We ran DD-RSH-CAM on molybdenum at an interstitial site in yttrium aluminum garnet (YAG) (remark: a lower state may be missing; this method missed its lab check on levels) and found that its zero phonon line (electron capture at charge +4) is 4.51 eV, its relaxation energy (electron capture at charge +4) is 1.44 eV, its mean phonon energy (electron capture at charge +4) is 88 meV, its lower bound on the Huang Rhys factor (electron capture at charge +4) is 16.3, its classical barrier to nonradiative capture (electron capture at charge +4) is 1.65 eV and its emission peak if radiative (electron capture at charge +4) is 3.07 eV.